Simulation summary

| Crystal | Symmetry | Case | Method | Remark | Result |
|---|---|---|---|---|---|
| InGa3Sb4 | Pm, monoclinic | Ga-site Ge (Ge_Ga) (site 2 of 3), 1 in every 12 substituted | DFT (r2SCAN) | - | computed energy gap between occupied and unoccupied states 0.000 eV |
| In3Ga5Se6S2 | P3m1 | neutral In vacancy (site 1 of 3), 48-atom cell | HSE06+D3(BJ) | doubtful: the run may have ended in a false, metastable or unconverged electronic or spin state | computed energy gap between occupied and unoccupied states 0.000 eV |
| Ge2SSe3 | Cm, monoclinic | Se-site As (As_Se) (site 3 of 3), dopant: As, 16.7% | DFT (LDA) | - | computed energy gap between occupied and unoccupied states 0.160 eV |
| In7P3As4 | Imm2, orthorhombic | neutral In-site vacancy (V_In) (site 4 of 4), simulation box of 28 atoms | DFT (LDA) | - | computed energy gap between occupied and unoccupied states 0.000 eV |
| RbAg3Te2 | P-1, triclinic | Ag-site Mn (Mn_Ag) (next to 7 Ag and 3 Te), 1 in every 18 substituted | DFT-PBEsol | doubtful: the moment doesn't fit the electron count, so bands are partly filled on this k-mesh | computed energy gap between occupied and unoccupied states 0.000 eV |
| InAl5N5P | Cm, monoclinic | neutral N-site vacancy (V_N) (site 2 of 5), simulation box of 36 atoms | DFT (r2SCAN) | - | computed energy gap between occupied and unoccupied states 0.000 eV |
| In2Ga2P3Sb | P1 | neutral In-on-P antisite (next to 1 Ga and 3 In), 32-atom cell | DFT-PBEsol | - | computed energy gap between occupied and unoccupied states 0.000 eV |
| Cu3PSe4 | I-42m, tetragonal | - | N12 | - | computed energy gap between occupied and unoccupied states 0.152 eV |
| Bi2Se3O10 | C2/c, monoclinic | Se-site Ni (Ni_Se) (3-fold site), 1 in every 6 substituted | DD-RSH-CAM | - | computed energy gap between occupied and unoccupied states 2.909 eV; net spin magnetic moment per cell 4 Bohr magnetons; largest local magnetic moment (spin contribution) 1.948 Bohr magnetons |
| BaGeOsO6 | P312 | neutral Ge interstitial, 27-atom cell | PBE0 | doubtful: the run may have ended in a false, metastable or unconverged electronic or spin state | computed energy gap between occupied and unoccupied states 0.000 eV |
| InGaAlP3 | Pm, monoclinic | Ga-site Ge (Ge_Ga) (site 1 of 2), 1 in every 4 substituted | hybrid DFT (HSE06) | - | computed energy gap between occupied and unoccupied states 0.000 eV |
| minium (Pb3O4) | - | Pb-site Cr (Cr_Pb) (6-fold site), 1 in every 12 substituted | DFT-PBEsol | - | computed energy gap between occupied and unoccupied states 0.000 eV |
| Sn2Ge6Se3Te5 | Pm | - | r2SCAN+rVV10 | - | computed energy gap between occupied and unoccupied states 0.000 eV |
| zircon-type LuVO4 | - | vanadium-site Na (Na_V), 1 in every 6 substituted | r2SCAN+rVV10 | - | computed energy gap between occupied and unoccupied states 0.775 eV |
| MgCd3Zn2O6 | Cm, monoclinic | Cd-site In (In_Cd) (site 1 of 3), 1 in every 6 substituted | DFT-PBEsol | - | computed energy gap between occupied and unoccupied states 0.000 eV |
| Sr2AuBiO6 | C2/m, monoclinic | neutral Bi self-interstitial (Bi_i), simulation box of 50 atoms | DSH | - | computed energy gap between occupied and unoccupied states 1.779 eV; net spin magnetic moment per cell 1 Bohr magnetons; largest local magnetic moment (spin contribution) 0.245 Bohr magnetons |
| Ag2MnCl5 | P1, triclinic | neutral Mn antisite on the Ag site (Mn_Ag) (4-fold site), simulation box of 32 atoms | DFT (LDA) | - | computed energy gap between occupied and unoccupied states 0.039 eV |
| Sc2GeSe4 | R3m | As substituting for Se (site 1 of 4), 1 in 16 | MS-PBEl | - | computed energy gap between occupied and unoccupied states 0.000 eV |
| Sn2GeSi5 | P3m1, trigonal | neutral Si self-interstitial (Si_i), simulation box of 64 atoms | HISS | - | computed energy gap between occupied and unoccupied states 0.018 eV |
| In2PSb | P1 | neutral Sb vacancy (site 1 of 2), 36-atom cell | DFT (r2SCAN) | doubtful: a missing or small moment may come from starting with too little spin, or none | computed energy gap between occupied and unoccupied states 0.000 eV |
| As2Se3 | C2/m, monoclinic | As-site C (C_As) (3-fold site), 1 in every 12 substituted | DFT (LDA) | - | computed energy gap between occupied and unoccupied states 0.000 eV |
| In3Ga4PAs6 | Cm | Ge substituting for As (site 5 of 6), 16.7% Ge | DFT (LDA) | - | computed energy gap between occupied and unoccupied states 0.000 eV |
| Cd2GeAs4 | Pnma, orthorhombic | Cd-site Li (Li_Cd), 1 in every 8 substituted | hybrid DFT (HSE06) | doubtful | computed energy gap between occupied and unoccupied states 0.000 eV |
| ZrTiGe2Te2 | P4mm | neutral Zr-on-Ti antisite, 24-atom cell | hybrid DFT (HSE06) | - | computed energy gap between occupied and unoccupied states 0.000 eV |